DFT results

Crystal, Space group, System, Functional, Computed E_gap [eV]
ordered WS1.75Te0.25, "P3m1, #156", uniaxial [11-20] strain of -1.5%, LDA, 0.37
Sr2ZrTiO6, "P4/mcc, #124", (001) in-plane biaxial strain of +2%, optB88-vdW, 2.42